Simulation summary

Q: What does r2SCAN+rVV10 give for ordered In0.2Ga0.8Sb (space group R3m, rhombohedral)?
A: The average volume per atom is 29.7 A^3/atom.

Task: estimate the r²SCAN result for Ag2Ge4HfTi (space group P4mm, tetragonal).
Answer: average volume per atom 17.1 A^3/atom

Task: estimate the r²SCAN result for CGaTaZr (space group P-6m2, hexagonal).
Answer: average volume per atom 15.4 A^3/atom

Q: What does r²SCAN give for Na6O6Os (space group R-3, rhombohedral)?
A: The average volume per atom is 12.7 A^3/atom.

Q: What does r²SCAN give for AlN2ZnZr4 (space group P-6m2, hexagonal)?
A: The average volume per atom is 16.3 A^3/atom.

Task: estimate the r²SCAN result for InK2O6Pu (space group Fm-3m, cubic).
Answer: average volume per atom 14.4 A^3/atom

Q: What does r²SCAN give for Rh6CuIn5 (space group Cmmm)?
A: The average volume per atom is 15.8 A^3/atom.

Task: estimate the r²SCAN result for MgHf3Co4 (space group R-3m).
Answer: average volume per atom 15.2 A^3/atom

Q: What does r2SCAN+rVV10 give for CsNa2PSe4 (space group I-42m)?
A: The average volume per atom is 30.3 A^3/atom.

Q: What does r2SCAN+rVV10 give for Br2Cl5Cu2K3 (space group I4/mmm, tetragonal)?
A: The average volume per atom is 24.3 A^3/atom.

Task: estimate the r²SCAN result for CrF8Rb2 (space group C2/m, monoclinic).
Answer: average volume per atom 19.3 A^3/atom

Task: estimate the r²SCAN result for ordered ScIn1.5Ga1.5 (space group Pmmm, orthorhombic).
Answer: average volume per atom 19.9 A^3/atom